{"formula": "MgYCuAsP", "sg": "P3m1", "case": "superlattice with 1/1 periodicity", "xc": "vdW-DF2", "electron effective mass [mₑ]": 0.62}
{"formula": "Sc₂Zr₃Ti₃P₄", "sg": "Pmm2", "case": "superlattice with 1/1 periodicity", "xc": "GGA-PBEsol", "formation energy [eV/atom]": -1.13}
{"formula": "Ti₃V₃MoFe", "sg": "R-3", "case": "superlattice with 2/2 periodicity", "xc": "LDA", "remark": "doubtful: it includes the strain energy of another functional's geometry", "formation energy [eV/atom]": -0.03}
{"formula": "Ga₂GeTe", "sg": "R-3m", "xc": "r²SCAN", "N(E) within ~0.4 eV of EF [states/eV per atom]": 0.450}
{"formula": "U2SOTe2", "sg": "P-4m2", "case": "1 + 1 superlattice", "xc": "GGA-PBEsol", "formation energy [eV/atom]": -1.29}
{"formula": "Pt₂NiGa", "sg": "I4/mmm", "xc": "LDA", "remark": "doubtful: it includes the strain energy of another functional's geometry", "formation energy [eV/atom]": -0.43}
{"formula": "Hf2RuRh", "sg": "P4/mmm", "case": "3 + 3 superlattice", "xc": "r²SCAN", "remark": "doubtful: the cells may differ in a second way, such as a distortion that only some of them made, so their differences needn't come from the stated change", "N(E) within ~0.4 eV of EF [states/eV per atom]": 0.564}
{"formula": "Cs₂Pb₂AsP", "sg": "R3m", "case": "superlattice with 1/1 periodicity", "xc": "HSE06", "density [g/cm3]": 5.882, "mean nearest-neighbor separation [angstrom]": 3.020, "unit cell dimension a [angstrom]": 4.310, "cell length c [angstrom]": 41.38, "average distance between As and its 3 nearest neighbours [angstrom]": 2.825, "average distance between P and its 3 nearest neighbours [angstrom]": 2.782}
{"formula": "LaFePdSb2", "sg": "P4/nmm", "xc": "WC", "remark": "doubtful: it includes the strain energy of another functional's geometry", "formation energy [eV/atom]": -0.67}
{"formula": "TlAlPSb", "sg": "Pmm2", "xc": "MS2", "remark": "doubtful: it includes the strain energy of another functional's geometry", "formation energy [eV/atom]": -0.04}
{"formula": "Ag2CuNiIn4", "sg": "P-6m2", "case": "2 + 2 superlattice", "xc": "r²SCAN", "density [g/cm3]": 8.820, "mean nearest-neighbor separation [angstrom]": 2.765, "unit cell dimension a [angstrom]": 3.162, "cell length c [angstrom]": 34.67, "average distance between Cu and its 6 nearest neighbours [angstrom]": 2.753, "average distance between Ni and its 6 nearest neighbours [angstrom]": 2.635}
{"formula": "Mg₂ScN", "sg": "R-3m", "xc": "HSE06", "atomic volume [Å³/atom]": 17.7}
{"formula": "SiGeS₄", "sg": "I-4", "case": "superlattice with 1/1 periodicity", "xc": "HSE06", "computed energy band gap [eV]": 3.71}
{"formula": "KInS₂", "sg": "C2", "xc": "HSE06", "computed energy band gap [eV]": 3.40}
{"formula": "Zr₂NbVC₂N₂", "sg": "Pmm2", "case": "superlattice with 1/1 periodicity", "xc": "r²SCAN-L", "remark": "doubtful: it includes the strain energy of another functional's geometry", "formation energy [eV/atom]": -1.06}
{"formula": "FeNi4", "sg": "I4/m", "xc": "MEAM (force field)", "bulk modulus B0 [GPa]": 181}
{"formula": "TaTi", "sg": "P-6m2", "case": "superlattice with 1/1 periodicity", "xc": "revTPSS", "N(E) within ~0.4 eV of EF [states/eV per atom]": 1.437}
{"formula": "CdBr₂", "case": "atomically thin sheet, double layer, interlayer rotation 180°, Br at the Cd top site", "xc": "r²SCAN+D3(BJ)", "computed lowest direct band-gap energy E_dir [eV]": 3.720}
{"formula": "TaTiNb₄Mo₆", "sg": "Cmmm", "case": "superlattice with 1/1 periodicity", "xc": "GGA-PBEsol", "atomic volume [Å³/atom]": 16.1}
{"formula": "Fe6ScAlN", "sg": "P4mm", "case": "1 + 1 superlattice", "xc": "PBEsol+DMFT", "largest persistent d-electron local moment in the paramagnet [Bohr magnetons]": 1.663, "maximum instantaneous local moment of a d shell [Bohr magnetons]": 2.253, "QP mass enhancement": 3.218}
{"formula": "Po2Bi2S", "case": "sheet, two layers, parallel, Po over Po", "xc": "HSE06+D3", "computed energy band gap [eV]": 0.84}
{"formula": "SnSb", "sg": "Pmma", "case": "superlattice with 1/1 periodicity", "xc": "PBEsol+D3(BJ)", "N(E) within ~0.4 eV of EF [states/eV per atom]": 0.448}
{"formula": "Nb₂WAl", "sg": "P4/mmm", "xc": "MS-B86bl", "N(E) within ~0.4 eV of EF [states/eV per atom]": 0.711}
{"formula": "BSe", "case": "atomically thin sheet, bilayer, parallel stacking, Se over B", "xc": "r²SCAN+D3(BJ)", "binding energy per unit area between the two layers [J/m^2]": 0.283}